crystal & symmetry & system & method & result & measured \\
\hline
rhombohedral AlF₃ & - & at the lattice parameters of GaF₃ & DFT-PBEsol & C33 155.9 GPa; C44 80.58 GPa; Poisson's ratio νH in the Hill approximation -0.218; longitudinal wave velocity of the polycrystalline aggregate 5.859 km s⁻¹; vt (polycrystal) 4.499 km s⁻¹; θD from elastic constants 628.9 K & - \\
NaAgSe & P4/nmm & - & DFT-PBE & C33 58.49 GPa; C44 16.45 GPa; Poisson's ratio νH in the Hill approximation 0.303; longitudinal wave velocity of the polycrystalline aggregate 3.364 km s⁻¹; vt (polycrystal) 1.788 km s⁻¹; θD from elastic constants 210.4 K & - \\
α-cristobalite GeO₂ & - & - & r2SCAN+SOC & C33 43.15 GPa; C44 46.66 GPa & - \\
Zr₄SeTe₇ & P3m1 & - & rVV10 & C33 41.93 GPa; C44 5.39 GPa; Poisson's ratio νH in the Hill approximation 0.324 & - \\
WReS3Te & P3m1 & - & PBE+D3(BJ) & C33 68.11 GPa; C44 18.16 GPa; Poisson's ratio νH in the Hill approximation 0.227 & - \\
hexagonal ZnTe & P6₃mc & - & PBE+D3(BJ) & C33 94.84 GPa; C44 18.39 GPa; Poisson's ratio νH in the Hill approximation 0.305; longitudinal wave velocity of the polycrystalline aggregate 3.764 km s⁻¹; vt (polycrystal) 1.992 km s⁻¹; θD from elastic constants 217.0 K & ZnTe (F-43m): Poisson's ratio = 0.31, longitudinal speed of sound = 3.8 km/s (298 K); ZnTe (zincblende, F-43m): Debye temperature = 223 K (from elastic constants, low-temperature limit) \\
β-CuBr & P6₃mc & - & r2SCAN+D3(BJ) & C33 85.75 GPa; C44 9.03 GPa; Poisson's ratio νH in the Hill approximation 0.405; longitudinal wave velocity of the polycrystalline aggregate 3.529 km s⁻¹; vt (polycrystal) 1.410 km s⁻¹; θD from elastic constants 169.2 K & CuBr (F-43m): longitudinal speed of sound = 3.33 km/s (single crystal, low temperature, resonant Brillouin scattering), Debye temperature = 207 K (300 K) \\
ZrW3C4 & R-3m & - & DFT-PBEsol & C33 536.0 GPa; C44 250.8 GPa; Poisson's ratio νH in the Hill approximation 0.271; longitudinal wave velocity of the polycrystalline aggregate 6.697 km s⁻¹; vt (polycrystal) 3.752 km s⁻¹; θD from elastic constants 563.4 K & - \\
Janus SnSSe & - & - & PBE+D3(BJ) & C33 30.44 GPa; C44 10.85 GPa & - \\
wurtzite ZnSe & P6₃mc & - & DFT-PBE & C33 113.3 GPa; C44 22.21 GPa; Poisson's ratio νH in the Hill approximation 0.297; longitudinal wave velocity of the polycrystalline aggregate 4.269 km s⁻¹; vt (polycrystal) 2.293 km s⁻¹; θD from elastic constants 265.6 K & ZnSe (F-43m): longitudinal speed of sound = 4.27 km/s (298 K), transverse speed of sound = 2.46 km/s; ZnSe (sphalerite, F-43m): Poisson's ratio = 0.28 (CVD material), Debye temperature = 278 K (0 K) \\
hexagonal diamond Si & P6₃/mmc & - & GFN1-xTB (tight binding) & C33 171.1 GPa; C44 34.67 GPa; Poisson's ratio νH in the Hill approximation 0.271; empirical Vickers hardness estimate 6.774 GPa; longitudinal wave velocity of the polycrystalline aggregate 8.211 km s⁻¹; vt (polycrystal) 4.603 km s⁻¹ & Si (Fd-3m): Poisson's ratio = 0.279, microindentation hardness = 1150 kgf/mm², longitudinal speed of sound = 8600 m/s, or 8.6 km/s, transverse speed of sound = 5.33 km/s \\
SrPbSn₂O₆ & P4/mmm & - & DFT-PBE & C33 267.9 GPa; C44 78.22 GPa; Poisson's ratio νH in the Hill approximation 0.257; longitudinal wave velocity of the polycrystalline aggregate 5.845 km s⁻¹; vt (polycrystal) 3.345 km s⁻¹; θD from elastic constants 459.8 K & - \\